crystal; system; functional; remark; CN_eff(O); average bond length of O [Å]
layered hexagonal (held flat) ZnO with Li on 25% of the cation sites and Al on 25% of the cation sites; stress-free, one quasi-random Zn24Li12Al12O48 cell; r²SCAN+rVV10; -; 4.1; 1.943
vacancy-compensated Sr-doped Pca2₁ Hf0.5Zr0.5O2, Sr on 3.12% of cation sites and vacancies on 1.56% of O sites; epitaxially strained to the (001) plane of the polar phase at -3% biaxial strain, in its own lowest-energy orientation, single Zr16Hf15SrO63 SQS; r²SCAN+rVV10; -; 3.3; 2.128
monoclinic (P21/c) HfO2 with La on 12.5% of the cation sites, Si on 6.25% of the cation sites and compensating vacancies on 3.12% of the O sites; stress-free, one quasi-random Hf26La4Si2O62 cell; r²SCAN+rVV10; a more distorted form of the stress-free monoclinic phase is lower; 3.0; 2.080
polar orthorhombic (Pca21) HfO2 with Al on 6.25% of the cation sites and Ta on 6.25% of the cation sites; epitaxially strained to the (001) plane of the polar phase at +2% biaxial strain, in its own lowest-energy orientation, single Hf28Al2Ta2O64 SQS; r²SCAN+rVV10; -; 3.2; 2.107
titanium-doped Hf0.75Zr0.25O2 in the polar Pca2_1 phase, Ti on 3.12% of cation sites; zero stress, one Hf23Zr8TiO64 special quasirandom structure (SQS); r²SCAN+rVV10; -; 3.4; 2.129
sphalerite-type Zn0.67Mg0.33O with Al occupying 4.17% of the cation sublattice and compensating vacancies occupying 2.08% of it; zero stress, one Zn29Mg16Al2O48 special quasirandom structure (SQS); r²SCAN+rVV10; -; 3.8; 1.951
(Li, B) co-doped layered hexagonal ZnO with 4.17% Li and 4.17% B on the cation sites, layers held flat; zero stress, one Zn44Li2B2O48 special quasirandom structure (SQS); r²SCAN+rVV10; -; 3.7; 1.918
vacancy-compensated In-doped rocksalt Zn0.67Mg0.33O (In on 8.33% and vacancies on 4.17% of all cation sites); zero stress, one Zn26Mg16In4O48 special quasirandom structure (SQS); r²SCAN+rVV10; -; 5.7; 2.123
Ca/Mo co-doped tetragonal ZrO2 (P42/nmc) with 6.25% Ca and 6.25% Mo on the cation sites; zero stress, one Zr28Ca2Mo2O64 special quasirandom structure (SQS); r²SCAN+rVV10; -; 3.1; 2.112